DFT results

With r²SCAN+rVV10, we obtain for La4 Sb2 Sn1 [No. 122] a density of states at the Fermi level with spin-orbit coupling of 1.09 per eV per atom.

Calculations on C15H15BrO3 [No. 4] with r²SCAN+rVV10 yield an average partial charge on carbon by Bader partitioning of 0.19 e, an average partial charge on hydrogen by Bader partitioning of 0.05 e, an average partial charge on oxygen by Bader partitioning of -1.18 e and an average partial charge on bromine by Bader partitioning of -0.08 e.

Calculations on C7H5KO5S [No. 2] with r2SCAN meta-GGA yield a r2SCAN band gap without spin-orbit coupling of 3.87 eV.

With r2SCAN meta-GGA, we obtain for H6 K2 Li1 Mn1 [No. 164] a site-averaged Mn spin moment (incl. induced contributions) of 2 Bohr magnetons.

With r2SCAN meta-GGA, we obtain for Co1 Fe2 Ti3 [No. 164] a saturation magnetization of 0.16 T and a spin polarisation P(E_F) of 62 %.

With r2SCAN meta-GGA, we obtain for Ni3Pt2Al4 [C2/m] an elastic constant C11 of 277 GPa, an elastic constant C12 of 165 GPa, an elastic constant C13 of 127 GPa, an elastic constant C22 of 271 GPa, an elastic constant C23 of 134 GPa and an elastic constant C33 of 295 GPa.

Calculations on F6 In1 Mo1 Tl2 [No. 59] with r²SCAN+U yield a m_h* (∥ a) of 2.1 mₑ, a m_h* (∥ c) of 2.1 mₑ and a m_h* (∥ b) of 3.2 mₑ.

With r2SCAN meta-GGA, we obtain for Al1 Pd3 Sn4 Sr2 [No. 115] a Pd 4d orbital occupancy per atom of 9.4, a centroid of the occupied Pd 4d PDOS (E_F = 0) of -3.22 eV, an Al 3p orbital occupancy per atom of 2.2, a centroid of the occupied Al 3p PDOS (E_F = 0) of -3.61 eV, a Sn 5s orbital occupancy per atom of 1.4 and a centroid of the occupied Sn 5s PDOS (E_F = 0) of -7.56 eV.